Simulation summary

When a substitutional S impurity at the O site paired with a substitutional Ba impurity at the Hf site in monoclinic HfO2 (charge +4, at a 3-fold site of O, C1 symmetry) is calculated with RPBE at r2SCAN's lattice, the mean separation of the defect's sulfur atom from 3 neighbouring oxygen atoms is 1.571 Å.